Computed values

plumbous hydroxide (Pb(OH)₂) in Fdd2 | r2SCAN | heat of formation: -1.09 eV per atom; vs measured: Pb(OH)2 (orthorhombic): formation enthalpy -514.6 kJ/mol (298 K)
CoBe₃ in I4/mmm | r2SCAN | heat of formation: -0.19 eV per atom
La₂GeI₂ in P3̄m1 | vdW-DF-cx | heat of formation: -1.28 eV per atom
HgPSe₃ in C2/c | PBE | heat of formation: -0.14 eV per atom